DFT results

Crystal; Symmetry; System; Method; Remark; Substitution energy E_sub [eV]
Fe2MnSi; Fm-3m; Li replacing Fe, 1 in every 16 substituted; optPBE-vdW; doubtful: it includes the strain energy of another functional's geometry; 0.34
AlB8Ta3; P6/mmm; Ti replacing Ta (site 1 of 2), 1 in every 12 substituted; DFT-HSE06; doubtful: it includes the strain energy of another functional's geometry; -1.63
A15 Nb3Si; Pm-3n; Re substituting for Nb, 1 in 24; DFT-PBEsol; -; -0.28
chalcopyrite CuInSe2; -; Te replacing In, 1 in every 8 substituted; BEEF-vdW; doubtful: it includes the strain energy of another functional's geometry; 2.46
Hf2SSe3; P2/m; P replacing S, 1 in every 4 substituted; PET-OMat-S+D3(BJ) (machine-learned potential); -; 2.38
body-centered cubic Au; -; Y at a substitutional site, 1 in every 32 substituted; r²SCAN+SOC; doubtful; -2.75
Mo4S6Se4Ta; Cm; P replacing Se (site 2 of 4), 1 in every 8 substituted; r²SCAN+D3(BJ); -; 1.34
GaInLi2Se4; I-4; Si replacing Ga, 1 in every 5 substituted; DFT-HSE06; -; 2.45
Au5InSn6; P-3m1; Zn replacing Sn (site 3 of 3), 1 in every 18 substituted; DFT-PBEsol; -; 0.27
CoMoRuSi3; R3m; Mn replacing Mo (4-fold site), 1 in every 6 substituted; r²SCAN+rVV10; -; 0.25
Cd2OS; Pnma; Cu replacing Cd (4-fold site), 1 in every 16 substituted; MACE-MPA-0 (machine-learned potential); doubtful: it relaxed to a cell whose proportions differ from the given one's by over 8%; 1.19
Ge12Si3Sn; Pm; Al replacing Ge (site 9 of 12), 1 in every 24 substituted; DFT-HSE06; doubtful: the cell isn't fully relaxed; 0.52